{"compound": "La3Mg2Pd4", "space_group": "C2/m", "method": "r2SCAN meta-GGA", "volume-normalized absorption cross section of a small nanosphere in water (400–700 nm) [μm²/μm³]": 21, "volume-normalized absorption cross section of a small nanosphere in water (700–1350 nm) [μm²/μm³]": 6.2}